{"compound": "Zr₄GaSnN₂", "space_group": "P6̄m2", "system": "neutral N vacancy defect, 32-atom cell", "method": "r2SCAN", "mean radial displacement of the defect's first coordination shell (positive outward) [Å]": 0.042, "maximum change in position of a host atom [Å]": 0.051}
{"compound": "Ba₂Ag₄BiAs₃", "space_group": "P4̄m2", "system": "neutral Kr interstitial, 30-atom cell", "method": "HSE06", "mean density of states in a window of roughly ±0.4 eV centred on EF [states/eV per atom]": 0.204}
{"compound": "Hf₄Zr₃N₇", "space_group": "C2/m", "system": "neutral Hf vacancy defect (site 2 of 2), 42-atom cell", "method": "HSE06", "mean density of states in a window of roughly ±0.4 eV centred on EF [states/eV per atom]": 0.232}
{"compound": "Be₁₂Au", "space_group": "I4/mmm", "system": "neutral H interstitial, 52-atom cell", "method": "optB88-vdW", "mean density of states in a window of roughly ±0.4 eV centred on EF [states/eV per atom]": 0.226}
{"compound": "Rb2NaIrCl6", "space_group": "P-3m1", "system": "(11-20) surface, 14.0 Å film", "method": "r2SCAN", "surface formation energy [J/m2]": 0.2}
{"compound": "Co₅Pt₂(0 0 1) surface", "space_group": "C2/m", "system": "17.1 Å film", "method": "r2SCAN", "work function [eV]": 4.5}
{"compound": "Y5Pd4Ga", "space_group": "P4/mmm", "method": "SG4", "mean density of states in a window of roughly ±0.4 eV centred on EF [states/eV per atom]": 0.614}
{"compound": "ordered Hf₀.₂₅Zr₀.₅Ti₀.₂₅O₂", "space_group": "C2/m", "system": "neutral O vacancy defect (next to 1 Hf, 1 Ti and 1 Zr), 36-atom cell", "method": "HSE06", "computed maximum bandgap in the neighbourhood of the Fermi energy [eV]": 3.126, "computed E_LUMO − E_HOMO [eV]": 1.067}
{"compound": "In₄GaAlN₆", "space_group": "R3", "system": "C-on-N substitution (next to 4 In), 1 in 12", "method": "r2SCAN+rVV10", "total magnetic moment per cell [μ_B]": 0.997, "largest single-site spin moment (m_max) [μ_B]": 0.404}
{"compound": "Mg₂AgAuIn₂Te₆", "space_group": "P1", "method": "PBEsol", "volume [Å^3/atom]": 33}
{"compound": "VSn₂S₂Se₄", "space_group": "Cm", "method": "HSE06+D3(BJ)", "mean density of states in a window of roughly ±0.2 eV centred on EF [states/eV per atom]": 0.131, "DOS spin polarization near EF [%]": 83.70, "largest single-site spin moment (m_max) [μ_B]": 1.526}
{"compound": "2H-NbS₂", "system": "I-on-S substitution, 1 in 16", "method": "rVV10", "mean density of states in a window of roughly ±0.4 eV centred on EF [states/eV per atom]": 0.611}
{"compound": "ordered Cd₀.₂₅Zn₀.₇₅S₀.₅Se₀.₅", "space_group": "Cm", "system": "Au-on-Cd substitution, 1 in 4", "method": "r2SCAN", "energy of substitution [eV]": 2.5}
{"compound": "Sc₂RuNi", "space_group": "Fm3̄m", "method": "HSE06", "mean density of states in a window of roughly ±0.4 eV centred on EF [states/eV per atom]": 0.325}
{"compound": "NbMnRuIr", "space_group": "F4̄3m", "method": "r2SCAN", "formation energy per atom [eV atom⁻¹]": -0.5}
{"compound": "CaZn₁₁", "space_group": "I4₁/amd", "system": "Ag-on-Zn substitution (site 1 of 3), 1 in 22", "method": "r2SCAN-L", "mean density of states in a window of roughly ±0.4 eV centred on EF [states/eV per atom]": 0.208}
{"compound": "ordered Mn₂Ga₀.₅Al₂.₅(0 1 0) surface", "space_group": "C2/m", "system": "7.9 Å film", "method": "HSE06", "work function [eV]": 4.5}
{"compound": "RbLiTe", "space_group": "P4/nmm", "system": "Ba-on-Rb substitution, 1 in 16", "method": "AM05", "remark": "doubtful: the moment doesn't fit the electron count, so bands are partly filled on this k-mesh", "total magnetic moment per cell [μ_B]": 0.748, "largest single-site spin moment (m_max) [μ_B]": 0.057}
{"compound": "KBiSSe", "space_group": "R3m", "method": "LDA", "remark": "doubtful: it includes the strain energy of another functional's geometry", "formation energy per atom [eV atom⁻¹]": -0.9}
{"compound": "PbAl₂ZrO₆(112̄0) surface", "space_group": "P3̄m1", "system": "5.2 Å film", "method": "r2SCAN", "electron affinity (EA) [eV]": 2.7}
{"compound": "BaAu₂InSn(1 1 0) surface", "space_group": "P4/nmm", "system": "9.8 Å film", "method": "HSE06", "mean density of states in a window of roughly ±0.2 eV centred on EF [states/eV per atom]": 0.366}
{"compound": "PtCl₂Br₂", "space_group": "P1̄", "system": "Te-on-Br substitution, 1 in 14", "method": "HISS", "computed E_LUMO − E_HOMO [eV]": 1.735, "total magnetic moment per cell [μ_B]": 1, "largest single-site spin moment (m_max) [μ_B]": 0.586}
{"compound": "Mn₂AgAl₃(1 0 1) surface", "space_group": "P4/mmm", "system": "10.7 Å film", "method": "LDA", "work function [eV]": 4.1}
{"compound": "CaMgS₂(0 0 1) surface", "space_group": "Cmcm", "system": "16.4 Å film", "method": "HISS", "computed bandgap [eV]": 4.6}
{"compound": "CoNb₃S₆", "space_group": "P6₃22", "system": "Sb-on-Nb substitution (site 1 of 2), 1 in 12", "method": "r2SCAN+SOC", "remark": "doubtful: a missing or small moment may come from starting with too little spin, or none", "mean density of states in a window of roughly ±0.4 eV centred on EF [states/eV per atom]": 0.454}
{"compound": "V₂Mo(1 1 0) surface", "space_group": "I4/mmm", "system": "12.8 Å film", "method": "r2SCAN", "mean nearest-neighbour distance [Å]": 2.555, "slab thickness d between the centres of the outermost atoms [Å]": 10.75, "shortest interatomic distance d_min [Å]": 2.491}
{"compound": "ordered Ge₀.₇₅Si₀.₂₅(1 1 0) surface", "space_group": "I4̄2d", "system": "15.9 Å film, hydrogen-capped", "method": "HSE06", "slab thickness between the outermost non-H nuclei [Å]": 13.89, "smallest separation between two non-hydrogen atoms [Å]": 2.386}
{"compound": "ordered In₀.₅Al₀.₅As₀.₁₂₅P₀.₆₂₅Sb₀.₂₅", "space_group": "P1", "method": "HSE06", "computed bandgap [eV]": 1.0}
{"compound": "La₂Pd₃Ga₄Sn", "space_group": "P4̄m2", "system": "neutral La on the Ga site (site 3 of 3), 30-atom cell", "method": "HSE03", "mean density of states in a window of roughly ±0.4 eV centred on EF [states/eV per atom]": 0.442}
{"compound": "NbCoP(1 0 0) surface", "space_group": "Pnma", "system": "12.1 Å film", "method": "PBEsol", "work function [eV]": 4.8}
{"compound": "HfMoN₂", "space_group": "P6̄m2", "method": "HSE06", "mean density of states in a window of roughly ±0.4 eV centred on EF [states/eV per atom]": 0.331}
{"compound": "Cd5S3Te2", "space_group": "R3m", "system": "(11-20) surface, 4.3 Å film", "method": "r2SCAN", "computed bandgap [eV]": 2.4, "measured": "CdS0.6Te0.4 (alloy): optical gap 1.54 eV (film, direct allowed transition, Tauc plot)"}